Simulation summary

| Formula | Symmetry | System | Theory | Remark | Result |
|---|---|---|---|---|---|
| Sb6Al2N7P | Cm, no. 8 | on the lattice of In6Al2N7P | DFT-PBE | - | average DOS within approximately ±0.4 eV of the Fermi level 0.186 states/eV per atom |
| TaSiC2 | P3m1, no. 156 | - | AM05 | - | average DOS within approximately ±0.4 eV of the Fermi level 0.221 states/eV per atom |
| Li3Cu4NbO8 | C2/m, no. 12 | -1.2% uniaxial strain along [001] | DFT-PBEsol | - | average DOS within approximately ±0.4 eV of the Fermi level 0.248 states/eV per atom; degree of spin polarisation around EF -0.15 %; largest local spin magnetic moment μ_spin 0.532 μB; E_strained − E_unstrained 0.736 meV atom⁻¹; axial stress under uniaxial loading (tensile positive) -1.927 GPa |
| Y5Si3C | P6_3/mcm, no. 193 | +2.4% uniaxial strain along [1-100] | DFT-PBE | doubtful: the average over energy may be far from the value at the Fermi level itself, and can even change the other way | average DOS within approximately ±0.4 eV of the Fermi level 0.577 states/eV per atom |
| Ca3LaGe8 | P-4m2 | - | DFT-r2SCAN | - | average DOS within approximately ±0.4 eV of the Fermi level 0.293 states/eV per atom |
| Ta5N6 | P6_3/mcm, no. 193 | +0.8% uniaxial strain along [11-20] | DFT-PBE | doubtful | average DOS within approximately ±0.4 eV of the Fermi level 0.281 states/eV per atom |
| cuprokalininite (copper thiochromite) | - | started as I41/amd | MS2 | - | average DOS within approximately ±0.4 eV of the Fermi level 0.368 states/eV per atom; degree of spin polarisation around EF 62.45 %; largest local spin magnetic moment μ_spin 2.819 μB |
| WSn3O8 | Pmmm, no. 47 | -0.5% biaxial strain in the (100) plane | DFT-PBEsol | doubtful | average DOS within approximately ±0.4 eV of the Fermi level 0.333 states/eV per atom |
| LiMg2O4 | Imma, no. 74 | - | DFT-PBE | doubtful | average DOS within approximately ±0.4 eV of the Fermi level 0.159 states/eV per atom |
| Co9Mn5 | P3m1, no. 156 | - | DFT-PBEsol | - | average DOS within approximately ±0.4 eV of the Fermi level 1.380 states/eV per atom; degree of spin polarisation around EF 0.79 %; largest local spin magnetic moment μ_spin 1.444 μB |
| Au5CoSn6 | P-3m1 | - | DFT-PBEsol | - | average DOS within approximately ±0.4 eV of the Fermi level 0.443 states/eV per atom |
| ZrNbCN | P4mm | P4mm order with 17% unlike pairs | DFT-PBEsol | - | average DOS within approximately ±0.4 eV of the Fermi level 0.380 states/eV per atom |
| Ta8C3N5 | Pmmm, no. 47 | Pmmm order with 58% unlike pairs | DFT-PBE | - | average DOS within approximately ±0.4 eV of the Fermi level 0.344 states/eV per atom |
| NiAuAg6In4 | Cm | +2% biaxial strain in the (010) plane, other dimensions held | DFT-r2SCAN | - | average DOS within approximately ±0.4 eV of the Fermi level 0.349 states/eV per atom; E_strained − E_unstrained 8.017 meV atom⁻¹; avg. in-plane stress (+ = tension) 3.315 GPa |
| Ti2CoAl3 | Pmm2, no. 25 | - | DFT (LDA) | - | average DOS within approximately ±0.4 eV of the Fermi level 0.822 states/eV per atom; largest local spin magnetic moment μ_spin 0.000 μB |
| ordered Ba1.5Sr0.5ZrNbO6 | I4mm, no. 107 | - | DFT-PBE | - | average DOS within approximately ±0.4 eV of the Fermi level 0.196 states/eV per atom |